Q: What does ωB97X-D3(BJ) give for gaseous GeH3Cl (name: chlorogermane)?
A: The zero-point vibrational energy (ZPVE) is 0.680 eV, the lowest harmonic vibrational wavenumber is 437 cm⁻¹ and the highest harmonic frequency ω_max is 2220 cm⁻¹.

Q: What does ωB97X-D3(BJ) give for gaseous Al(SiH3)2⁻ (singlet, anion of: bis(silyl)aluminium)?
A: The zero-point vibrational energy (ZPVE) is 1.282 eV.

Task: estimate the ωB97X-D3(BJ) result for gaseous SiH3Br⁻ (doublet, anion of: bromosilane) (remark: the ion is at best metastable).
Answer: zero-point vibrational energy (ZPVE) 0.609 eV, lowest harmonic vibrational wavenumber 148 cm⁻¹ and highest harmonic frequency ω_max 2146 cm⁻¹

Task: estimate the ωB97X-D3(BJ) result for gaseous Sb(vinyl)3⁺ (doublet, rearranged, cation of: trivinylantimony).
Answer: zero-point vibrational energy (ZPVE) 3.516 eV

Task: estimate the ωB97X-D3(BJ) result for gaseous LaH (name: lanthanum monohydride).
Answer: zero-point vibrational energy (ZPVE) 0.088 eV and harmonic frequency 1419 cm⁻¹

Task: estimate the ωB97X-D3(BJ) result for gaseous YCl3(AsH3)⁻ (doublet, anion of: (arsine)trichloroyttrium).
Answer: zero-point vibrational energy (ZPVE) 0.723 eV, lowest harmonic vibrational wavenumber 25 cm⁻¹ and highest harmonic frequency ω_max 2298 cm⁻¹

Task: estimate the ωB97X-D3(BJ) result for gaseous PtI3⁺ (triplet, rearranged, cation of: platinum triiodide) (remark: a ground state's spin is unsure).
Answer: zero-point vibrational energy (ZPVE) 0.051 eV

Task: estimate the ωB97X-D3(BJ) result for gaseous SiH2(NH2)⁻ (singlet, anion of: amidodihydridosilicon).
Answer: zero-point vibrational energy (ZPVE) 1.075 eV, lowest harmonic vibrational wavenumber 276 cm⁻¹ and highest harmonic frequency ω_max 3625 cm⁻¹